Simulation summary

Within r2SCAN+rVV10, La3N2 [P-3m1] is found to have a volume dependence of the magnetic moment, ∂ln m/∂ln V of -0.12 and a B of 61.8 GPa.

tetragonal intermetallic Pd₉CuBi₂ [P4/mmm] was studied in DFT (r2SCAN), where its Pd-4d N(E_F) per eV per Pd atom equals 0.71, its Cu-3d N(E_F) per eV per Cu atom equals 0.25, its Bi-6s N(E_F) per eV per Bi atom equals 0.052 and its Bi-6p N(E_F) per eV per Bi atom equals 0.25.

Within DFT (r2SCAN), LaCu4Ge2 [Cmmm] is found to have a bare conduction-electron plasma energy E_p of 5.67 eV, a minimum unscreened ħω_p over polarizations of 5.17 eV, a lowest-energy plasmon of 14.45 eV, a −ε_1/ε_2 at 633 nm of 0.15, a solar absorptance of an opaque sample of 39 % and a luminous transmittance T_lum for a 10 nm thin film of 31 %.

Within r2SCAN+U, rhombohedral BiWO₂ (bismuth tungsten oxide) [R-3m] is found to have a W-site μ_spin magnitude (incl. SOC) of 1.51 μB.

Within r2SCAN+U, orthorhombic LuPu₂O₆ (lutetium plutonium oxide) [Immm] is found to have a computed VBM–CBM gap of 0.00 eV.

monoclinic intermetallic Ca₂PdGa [P2₁/m] was studied in DFT (r2SCAN), where its plasma frequency equals 3.41 eV, its root-mean-square Fermi velocity equals 4.78 ×10⁵ m/s, its ρλ equals 23.0 ×10⁻¹⁶ Ω m², its smallest intraband plasma frequency equals 1.85 eV, its maximum plasma frequency equals 4.93 eV and its best-axis ρλ equals 12.2 ×10⁻¹⁶ Ω m².

Within DFT (r2SCAN), Sc3Cu3Zn8 [Immm] is found to have an interband part of Im ε(ω) at a photon energy of 3 eV of 8.5 and an interband part of Im ε(ω) at a photon energy of 5 eV of 8.4.

monoclinic intermetallic BaSr₃Ni₂ [C2/m] was studied in r2SCAN+rVV10, where its barium 5p occupation number per atom equals 6.0, its centre of gravity of the occupied Ba 5p states with respect to the Fermi energy equals -14.20 eV, its nickel 3d occupation number per atom equals 9.1 and its centre of gravity of the occupied Ni 3d states with respect to the Fermi energy equals -1.69 eV.